{"compound": "orthorhombic LaAg10Al2 intermetallic", "space_group": "Fmmm, no. 69", "method": "DFT (r2SCAN)", "V/N [Å3/atom]": 18.6}
{"compound": "orthorhombic V3CrAl2 intermetallic", "space_group": "Cmmm, no. 65", "method": "DFT (r2SCAN)", "V/N [Å3/atom]": 14.3}
{"compound": "orthorhombic iron tantalum sulfide (Fe3Ta2S8)", "space_group": "Pbam, no. 55", "method": "DFT (r2SCAN)", "V/N [Å3/atom]": 19.3}
{"compound": "rhombohedral Ca3SbO6", "space_group": "R-3, no. 148", "method": "DFT (r2SCAN)", "V/N [Å3/atom]": 14.4}
{"compound": "rhombohedral LaIrAl2 intermetallic", "space_group": "R-3m, no. 166", "method": "DFT (r2SCAN)", "V/N [Å3/atom]": 21.5}
{"compound": "rhombohedral La2RuAl3 intermetallic", "space_group": "R-3m, no. 166", "method": "DFT (r2SCAN)", "V/N [Å3/atom]": 20.9}
{"compound": "orthorhombic Zr2CoRh intermetallic", "space_group": "Pmn21, no. 31", "method": "DFT (r2SCAN)", "V/N [Å3/atom]": 17.3}
{"compound": "triclinic C14H8CuF4O5", "space_group": "P-1, no. 2", "method": "r²SCAN+rVV10", "V/N [Å3/atom]": 10.6}
{"compound": "orthorhombic ScCo2CP", "space_group": "Cmcm, no. 63", "method": "DFT (r2SCAN)", "V/N [Å3/atom]": 11.5}
{"compound": "orthorhombic lithium barium yttrium oxide (LiBaYO3)", "space_group": "Cmcm, no. 63", "method": "DFT (r2SCAN)", "V/N [Å3/atom]": 14.6}
{"compound": "rhombohedral rubidium niobium fluoride (RbNbF6)", "space_group": "R-3, no. 148", "method": "DFT (r2SCAN)", "V/N [Å3/atom]": 16.2}
{"compound": "RbPu(SO4)2", "space_group": "P2/c", "method": "r²SCAN+U", "V/N [Å3/atom]": 15.5}